YCuTe2 [P3m1], v_Cu center, under the most favorable growth conditions for the defect by r²SCAN+rVV10 with HSE06 band edges → formation energy with Fermi level in mid gap -0.36 eV